DFT results

PBE+D3(BJ) gives an isolated sheet of Bi₂Te₂Se (space group R3̄m) (thickness 1 layer) an ionization energy of 5.34 eV.
GGA-PBEsol gives the (010) SnGe₄Si surface (space group Imm2) (6.2-Å-thick slab passivated with hydrogen) a calculated smallest direct gap of 0.954 eV.